compound	space group	method	remark	formation energy per atom [eV atom⁻¹]
Ga2ZrWO8	Amm2	DFT-r2SCAN	doubtful: it includes the strain energy of another functional's geometry	-2.28
BaMg3Al2Nb2O12	I4mm	SevenNet-l3i5 (machine-learned potential)	-	-2.56
Pb2CrSe2Te	P3m1	MACE-MPA-0 (machine-learned potential)	doubtful: it relaxed to a cell whose proportions differ from the given one's by over 8%	-0.36
RuAg	P-6m2	DFT-PBE	-	0.58
Pb2TeSe	Pmc21	vdW-DF-cx	doubtful: it includes the strain energy of another functional's geometry	-0.43
TaSiC2	P3m1	MACE-MPA-0 (machine-learned potential)	-	0.03
Ba2TiSnO6	P4/mmm	TPSS	doubtful: it includes the strain energy of another functional's geometry	-2.71
Pt5Te4	P2_1/c	optB88-vdW	doubtful: it includes the strain energy of another functional's geometry	-0.13
ordered InAs0.5Sb0.5	P-4m2	DFT-PBEsol	-	0.02
Cd2SbCl	R-3m	PET-OMat-S (machine-learned potential)	-	-0.34
GeSi8C3	Cm	DFT-PBE	-	0.37
BaCdOSe	Cmcm	DFT (LDA)	doubtful: it includes the strain energy of another functional's geometry	-1.66